compound  symmetry  case  theory  remark  result
zincblende GeSi  -  Ir<sub>Ge</sub> defect, ordered host, defect in charge state 0, spin 2S = 1  HSE06 (partly with r2SCAN force constants) + T-matrix and Boltzmann transport  the same calculation in r2SCAN missed its lab check; leaves out scattering by the defect's spin or reorientation; rough, as it's largely extrapolated to long waves; from a small supercell, whose images affect the defect strongly; the real, disordered material conducts heat much less well  300 K lattice thermal conductivity at a defect density of 1E21 cm-3 8.39 W/(m K)
cubic diamond (C)  -  Ru<sub>C</sub> defect, q = +1, 1 unpaired spin, defect density 1e20 cm⁻³, without phonon-carrier scattering  r2SCAN + T-matrix and Boltzmann transport  this method missed its lab check on dopants that give free carriers; leaves out scattering by the defect's spin or reorientation; rough, as its electronic state depends on the k-points; sensitive to a small gap between the defect's levels  phonon thermal conductivity at 300 K with the defect's mass mismatch but unchanged force constants 546 W/(m K); phonon thermal conductivity at 300 K with defect-induced force-constant changes but no mass difference 685 W/(m K)
ZnTe  -  As<sub>Zn</sub> defect, charge state +1, free-carrier scattering neglected  r2SCAN + T-matrix and Boltzmann transport  this method missed its lab check on dopants that give free carriers; the defect's scattering is probably a little low  lattice thermal conductivity at 300 K for a defect concentration of 1 × 10¹⁷ cm⁻³ 18.0 W/(m K); κ<sub>lat</sub>(300 K) at a defect concentration of 1×10¹⁸ cm⁻³ 17.6 W/(m K); phonon contribution to the thermal conductivity at 300 K with 1 × 10¹⁹ defects per cm³ 15.0 W/(m K); phonon thermal conductivity at 300 K and a defect density of 1 × 10²⁰ cm⁻³ 8.85 W/(m K); 300 K lattice thermal conductivity at a defect density of 1E21 cm-3 3.54 W/(m K)
α-Ga2O3  R-3c  P on O's site, charge +5, P relaxed off the site, like an interstitial beside a vacancy, no free-carrier scattering, 1e20 defects/cm³, averaged over directions  r2SCAN + T-matrix and Boltzmann transport  this method missed its lab check on dopants that give free carriers  phonon thermal conductivity at 300 K with the defect's mass mismatch but unchanged force constants 16.3 W/(m K)
bixbyite In<sub>2</sub>O<sub>3</sub>  -  Si<sub>O</sub> defect, q = +4, Si displaced from the lattice site on relaxation, similar to a vacancy–interstitial complex, without phonon–carrier scattering  r2SCAN + T-matrix and Boltzmann transport  this method missed its lab check on dopants that give free carriers; the defect's scattering is probably a little low  lattice thermal conductivity at 300 K for a defect concentration of 1 × 10¹⁷ cm⁻³ 13.4 W/(m K); κ<sub>lat</sub>(300 K) at a defect concentration of 1×10¹⁸ cm⁻³ 13.1 W/(m K); phonon contribution to the thermal conductivity at 300 K with 1 × 10¹⁹ defects per cm³ 11.1 W/(m K); phonon thermal conductivity at 300 K and a defect density of 1 × 10²⁰ cm⁻³ 6.38 W/(m K)
wurtzite GaN  P63mc  interstitial Ta, charge +3, no free-carrier scattering, averaged over directions  PBEsol (partly with r2SCAN force constants) + T-matrix and Boltzmann transport  the same calculation in r2SCAN missed its lab check on dopants that give free carriers; the defect's scattering is probably a little low; rough, as it's largely extrapolated to long waves; rough, as a distortion around the defect is nearly unstable  300 K lattice thermal conductivity at a defect density of 1E21 cm-3 9.30 W/(m K)
Ge  -  Cr<sub>Ge</sub> defect, charge q = 0, 2S = 2  r2SCAN + T-matrix and Boltzmann transport  this method missed its lab check; leaves out scattering by the defect's spin or reorientation  lattice thermal conductivity at 300 K for a defect concentration of 1 × 10¹⁷ cm⁻³ 60.3 W/(m K); κ<sub>lat</sub>(300 K) at a defect concentration of 1×10¹⁸ cm⁻³ 59.7 W/(m K); phonon contribution to the thermal conductivity at 300 K with 1 × 10¹⁹ defects per cm³ 55.1 W/(m K); phonon thermal conductivity at 300 K and a defect density of 1 × 10²⁰ cm⁻³ 38.1 W/(m K); 300 K lattice thermal conductivity at a defect density of 1E21 cm-3 16.5 W/(m K)
α-Al2O3  R-3c  interstitial F, charge +1, no free-carrier scattering, averaged over directions  PBEsol (partly with r2SCAN force constants) + T-matrix and Boltzmann transport  the same calculation in r2SCAN missed its lab check on dopants that give free carriers; the defect's scattering is probably a little low; may not be converged in the phonon mesh  lattice thermal conductivity at 300 K for a defect concentration of 1 × 10¹⁷ cm⁻³ 36.4 W/(m K); κ<sub>lat</sub>(300 K) at a defect concentration of 1×10¹⁸ cm⁻³ 36.3 W/(m K); phonon contribution to the thermal conductivity at 300 K with 1 × 10¹⁹ defects per cm³ 35.2 W/(m K); phonon thermal conductivity at 300 K and a defect density of 1 × 10²⁰ cm⁻³ 27.8 W/(m K); 300 K lattice thermal conductivity at a defect density of 1E21 cm-3 13.8 W/(m K)